According to PET-MAD-S 1.6 (machine-learned potential), Rb2Ag2SeTe (P-6m2) (-2% biaxial strain in the (10-10) plane) has a lowest Γ-point phonon frequency excluding acoustic modes (imaginary reported as negative) of 41.13 cm⁻¹.